Formula & Symmetry & Case & Theory & Remark & Result \\
\hline
GaF3(01-12) with one added GaF3 unit & - & reaction Ga(NH3)* + NH3(g) → Ga(NH3)2* at the added Ga atom (originally bonded to 6 F), 2.01 nm² surface cell & HSE06-D3(BJ)//r2SCAN+rVV10 & not checked against measurements; a state may be metastable & ΔE of ligand uptake -1.57 eV \\
Ta substituting for Al at the Σ3 (111)[1-10] symmetric tilt grain boundary in CsCl-type IrAl & - & one solute atom per 0.62 nm² & r2SCAN meta-GGA & not checked against measurements; the fracture surfaces are metastable & solute-induced change in the work of separation per solute atom in the Rice-Wang model, lowest-energy site on either fracture surface (negative = embrittling) 0.38 eV; ΔW_sep (solute at its lowest-energy fracture-surface site) 0.10 J/m2; surface segregation energy from a substitutional site in bulk IrAl, solute at its most stable site on either fracture surface (negative if bound) -1.96 eV \\
reaction Ru(EtCp)2* → Ru(cyclo[C(CH2CH2)CHCHCHCH])(EtCp)* + H* on Al/Ru-terminated RuAl(110) & - & - & RPBE//rev-vdW-DF2 & this method puts whole depositions too far uphill; an adsorbate's ring lies on the surface, and has nearly left its metal & reaction energy with each species adsorbed separately -0.35 eV \\
AlSc & Pm-3m & vacancy-assisted antimony migration, on the Al sublattice, in a pair with one Al vacancy & PBEsol on r2SCAN geometries & not checked against measurements & impurity–vacancy binding energy (positive if attractive) 0.36 eV \\
Mo & Im-3m & Ni substituting for Mo at a ⟨100⟩ edge dislocation, Burgers vector b = ⟨100⟩, ξ = ⟨011⟩, glide on (011), linear defect density of 1 per 8.9 Å & DFT (PBEsol) & the same calculation in r2SCAN missed its lab check in other metals & defect–dislocation interaction energy, with attraction counted as positive 2.07 eV \\
cubic O3Y2 & - & N_{O}-Al_{Y} complex, charge +2, spin 1/2, on the Y site with 6 O at a mean 2.28 Å, about C1 symmetry, nucleus: O with 1 Al at 1.81 Å and 3 Y at 2.30 to 2.45 Å, 2.73 Å from the atom with the most spin & HSE06 hybrid DFT & - & local p-channel spin population (PAW-sphere projection) 0.010 electrons \\
wurtzite AlN & P63mc & Ge on Al's site next to a vacancy of N, net spin 1 μB at charge -1 and 0 μB at charge -2, in a metastable form at charge -1 & DD-r2SCAN & one charge is never the lowest (negative U); a lower electronic state was found; such values missed their lab check & photoluminescence linewidth at 0 K for recombination of a conduction-band electron with the defect in charge state -1 0.49 eV; emission FWHM at 0 K for hole capture in charge state -2 0.47 eV \\
silicon (100)-(2×1) with each dimer atom bonded to one hydrogen, after 6.8 per nm² of the hydrogen is replaced by chlorine & - & one impact of a neutral 25 eV Ar atom, straight down the normal, aimed 1.95 Å off the Cl atom sitting 1.9 Å above the top and 1.23 Å off the Si atom sitting 2.5 Å below the top, slab at 0 K & r2SCAN molecular dynamics & not checked against measurements; a longer run might end differently; one trajectory, not a mean & number of ruptured substrate bonds in the final configuration 0.00 \\
α-cristobalite SiO2(101) slab bearing 4.9 single silanols (≡Si-OH) per square nanometer of surface & - & band of the Si-O stretch of OH bonded to Si (mixed with the bend of OH bonded to Si; motion of the slab's own bonds; 10 modes per cell) at the reacting site before the step O-H* + RuCpEt(CO)2 → O-Ru(C5H5)(CO)2* + C2H6, cell area 1.6 nm² & DFT (PBEsol) & not checked against measurements; rough, from few k-points & infrared band strength per cell, summed over the two in-plane axes 1200 km/mol \\
Mo at the fcc Ir Σ9 (114)[1-10] symmetric tilt GB & - & solute at its minimum-energy site, area per solute 1.25 nm² & r2SCAN meta-GGA & - & shortest Mo-Ir distance from the solute 2.67 angstrom; Bader charge on the Mo solute atom 1.23 e; Mo solute Voronoi volume 15.0 Å^3 \\
non-crystalline In–Ga–Zn oxide with [In]:[Ga]:[Zn] = 10:1:1 & - & Ga atom (bonded to 4 O; 3.40 Å from the defect) at an O vacancy with one H 2.5 Å away (charge -1; as H on metal; the missing O was bonded to 3 In and 1 Ga; the metals nearest to the vacant site are Ga at 1.6 Å, In at 2.1 Å, In at 2.2 Å, In at 2.4 Å and In at 3.6 Å) & LAK on r2SCAN geometries & such values missed their lab check; a learned potential made the glass; the structure isn't a minimum in HSE06; metals trap two of the electrons, and in HSE06 such forms are almost never as stable as charge +1 & ⁷¹Ga C_Q 13.0 MHz \\
bare zinc-blende ZnS(110) & - & etch step CH2F2(g) → CH2F (on 1 S) + F (on 1 Zn) (CH2F2 breaking its C-F bond), 1.22 nm² cell & transition-state theory on r2SCAN+rVV10 & not checked against measurements & log10 of the rate of passing over the activation barrier in s⁻¹ per available site, gas reactant at 1 Torr, 25 °C -13.6; log10 of the rate of passing over the activation barrier in s⁻¹ per available site, gas reactant at 1 Torr, 250 °C -7.0; log10 of the rate of passing over the activation barrier in s⁻¹ per available site, gas reactant at 1 Torr, 600 °C -3.3; log10(k/s⁻¹) from the adsorbed state at 25 °C -9.4; log10(k/s⁻¹) from the adsorbed state at 250 °C -0.3; log10(k/s⁻¹) from the adsorbed state at 600 °C 4.6 \\
β-Ga2O3 & C2/m & Hf on Ga's site next to a vacancy of Ga, charge -1, spin 1/2, on the Ga site with 4 O at a mean 1.84 Å and the Ga site with 4 O at a mean 1.84 Å, about Cs symmetry, nucleus: Ga with 6 O at 1.93 to 2.11 Å, 1.99 Å from the atom with the most spin, mean of 2 alike & DD-PBE0 on HSE06 geometries & this charge is never the stable one; the isotropic part lacks core polarization & A_iso(⁶⁹Ga) -83.1 MHz; anisotropic part (A∥ − a_iso)/2 of the ⁶⁹Ga hyperfine interaction -0.78 MHz \\
Ag at the Rh/TiN coincidence phase boundary with (111) planes facing each other and Ti-terminated TiN & - & 1 solute per 1.00 nm², 16:13 surface unit cell match, twist angle 13.9°, TiN strain -0.4% and -0.4% & RPBE & the same calculation in r2SCAN missed its lab check; an idealized interface, with no sites tried inside the TiN; the conductor would break within itself first & Rice-Wang ΔW_sep per solute, solute retained on the cleaved TiN surface (< 0 embrittling) -1.24 eV \\
reaction in which HO2⁻ in water oxidizes the silicon–silicon bond of the Si model cluster SiF3-SiH(SiH3)2 & - & 3 additional explicit water molecules, 1 M etchant, stepwise oxidation & ωB97M-V/SMD//B3LYP-D4 & this method missed its lab check & relative electronic energy of the pre-reactive complex (separated reactants set to zero) -37.1 kJ/mol; electronic energy change on forming the intermediate adduct from the isolated reactants -126.3 kJ/mol; TS2 electronic energy relative to the reactant asymptote, concerted Si-O formation, Si-Si and O-O cleavage with H transfer -77.9 kJ/mol; electronic energy of the post-reactive complex measured from the reactants at infinite separation -659.3 kJ/mol \\
luzonite AlAs4Ga3 & - & Nb_{Al}, ordered alloy & r2SCAN with HSE06 band edges & less sure for a partly filled d or f shell & (0/+1) thermodynamic transition level above the valence band edge 0.42 eV; (0/+1) thermodynamic transition level below the conduction band edge 1.25 eV \\
net reaction W(CH3)6(gas) + 3 CH3OH(gas) → W(solid) + 3 HCHO(gas) + 6 CH4(gas) & - & - & r2SCAN+rVV10//rev-vdW-DF2 & this method missed its lab check, putting depositions too far uphill & ZPE-uncorrected reaction energy (electronic energies only) -3.51 eV; reaction free energy at 200 °C with each gas at 1 bar -6.92 eV; reaction free energy at 300 °C with each gas at 1 bar -7.54 eV; reaction free energy at 400 °C with each gas at 1 bar -8.16 eV \\
single osmium atom on the (111) face of copper & - & - & r2SCAN+rVV10 & this method missed its lab check on metal adatoms & energy change on adsorbing an isolated atom on the surface (negative if bound) -3.885 eV \\
2×1-reconstructed Ge(001), otherwise H-terminated & - & reaction GeH3CH3(g) → GeH2CH3* + H* (dissociative adsorption) at the two atoms of one dimer (bare Ge and bare Ge), 2.56 nm² surface cell & rev-vdW-DF2//r2SCAN+rVV10 & r2SCAN+rVV10 missed its lab check on barriers & forward reaction barrier from the adsorbed state 0.68 eV; apparent barrier referenced to separated reactants 0.21 eV; ΔE‡_rev 1.71 eV; max(Ej − Ei) over all states i and later states j of the reaction path 0.68 eV \\
gaseous CHFI & - & name: fluoroiodomethyl radical & G0W0@ωB97X-D3(BJ)//ωB97X-D3(BJ) & not checked against measurements & EB of occupied level 1 (numbered from the HOMO, degenerate levels grouped) 8.8 eV; EB of occupied level 2 (numbered from the HOMO, degenerate levels grouped) 10.5 eV; EB of occupied level 3 (numbered from the HOMO, degenerate levels grouped) 10.6 eV; EB of occupied level 4 (numbered from the HOMO, degenerate levels grouped) 11.4 eV; EB of occupied level 5 (numbered from the HOMO, degenerate levels grouped) 12.9 eV; EB of occupied level 6 (numbered from the HOMO, degenerate levels grouped) 13.2 eV \\
bulk diffusion of Si in Ru & - & - & RPBE & the same calculation in r2SCAN missed its lab check & total activation energy for diffusion 4.01 eV \\
unpassivated GaSb(110) surface & - & etch step *SbH2 + *SbH → *Sb + SbH3(g) (SbH3 forming from SbH2 and a neighbouring SbH; once the site has reacted with 3 HBr), 1.58 nm² surface cell & r2SCAN+rVV10 & the path doesn't form the gaseous product & change in the slab's outward dipole per simulation cell on going from the unreacted surface to the saddle point -0.09 e Å \\
pre-reaction complex of the gas-phase ligand exchange AlH(CH3)2 + TiCl4 → AlH(CH3)Cl + Ti(CH3)Cl3 & - & singlet spin state & ωB97M-V//ωB97X-D3(BJ) & not checked against measurements & H(298 K) − ΣH(free reactants, 298 K) -80.0 kJ/mol \\
bare Pd(111) slab & - & surface Pd atom (bonded to 9 Pd, and to Mo of the adsorbate; 0.1 Å above the adsorbate-free surface's top heavy atom) beside intact adsorbed MoO2Cl2, at a coverage of 0.95/nm² & PBEsol ΔSCF on r2SCAN+rVV10 geometries & its lab check passed, but had no case like this; at best metastable, as a reacted form is lower & Pd 3d5/2 binding energy (referenced to the Fermi level, calibrated to one measured line) 335.63 eV; ΔEB(Pd 3d5/2) relative to the substrate line 0.54 eV \\
RuSi & Pm-3m & vacancy-assisted vanadium migration, on the Ru sublattice, in a pair with one Ru vacancy & optB86b-vdW on r2SCAN geometries & not checked against measurements; an upper bound; activation energies built on it missed their lab check & migration barrier in all three dimensions 3.06 eV; highest transition-state energy among the impurity hops, referenced to the ground-state impurity–vacancy complex 2.42 eV \\
reaction Sc(Me-amd)3* → Sc(CH3NC(CH3)NCH2)(Me-amd)2* + H* on Al/Sc-terminated Al3Sc(111) precovered with 6.9 CH3 per nm² & - & 2.03 nm² cell, Me-amd: N,N'-dimethylacetamidinate & RPBE//rev-vdW-DF2 & - & apparent activation barrier, referenced to the gas-phase reactant 2.73 eV \\
amorphous GeO2 with one added Ni atom & - & q = 0, ensemble mean over amorphous models, lowest-energy site in each & r2SCAN meta-GGA & not checked against measurements; a learned potential made the glass & formation energy in the Ni-rich limit (bulk Ni reference) 0.76 eV; solution energy relative to a free nickel atom -3.83 eV \\
hydroxylated monoclinic HfO2(-111) slab carrying 2.3 bridging and 2.3 terminal OH groups per square nanometer & - & band of the symmetric C-H stretch of CH3 bonded to C (one mode per cell) at the reacting site after the step O-H* + AlEt3 → O-AlEt2* + C2H6, cell area 1.3 nm² & DFT (PBEsol) & the product may have lower forms & d_avg of the bonds involved in the stretching mode 1.107 angstrom \\
the reaction MoCl4* + Si* → MoCl3* + SiCl* on Mo/Si-terminated tetragonal MoSi2(110) & - & - & r2SCAN+rVV10//rev-vdW-DF2 & the same calculation in rev-vdW-DF2 missed its lab check & activation energy relative to the separately adsorbed reactants 1.27 eV \\
Sn on Mo's site in amorphous Mo2C & - & mean over sites & PBEsol on r2SCAN geometries & not checked against measurements; a learned potential made the glass; only 2 sites gave a value; sites were chosen for an easy hop of the host's atom & activation barrier for a jump into an adjacent vacant Mo site 0.57 eV \\
insertion channel of the gas-phase SiHCl + SiBr4 reaction leading to SiHBrClSiBr3 & - & - & ωB97X-D3(BJ) & - & r(Si–Br) of the reacting bond in the first reactant 2.18 angstrom; Si–Br Mayer bond order in the first reactant (reacting bond) 1.26; q_Hirshfeld(Si) in the first reactant 0.25 e \\
non-crystalline In-Ga oxide of metal composition In:Ga = 2:1 & - & metal with a share of the trapped electrons at an O vacancy holding one H (charge -1; with two electrons trapped on metals) & HSE06 on r2SCAN geometries & such values missed their lab check; a learned potential made the glass; most sites may ionize in a larger cell; some sites aren't minima in HSE06; some sites include a lasting rearrangement of the glass; most sites are probably less stable than at charge +1 & ⁷¹Ga QCC magnitude (C_Q), avg. of 16 sites where the metal is Ga 18.1 MHz; min abs(C_Q) of ⁷¹Ga for 16 sites with Ga as that atom 9.3 MHz; ⁷¹Ga nuclear quadrupole coupling constant C_Q (largest absolute value, 16 sites with Ga in that position) 30.8 MHz; 1σ spread of the ⁷¹Ga NQCC (C_Q, absolute value) across 16 Ga-occupied sites 5.7 MHz; mean magnitude of the ⁷¹Ga quadrupole coupling constant C_Q over the 11 sites bonded to 3 O 18.8 MHz; mean magnitude of the ⁷¹Ga quadrupole coupling constant C_Q over the 4 sites bonded to 4 O 17.4 MHz \\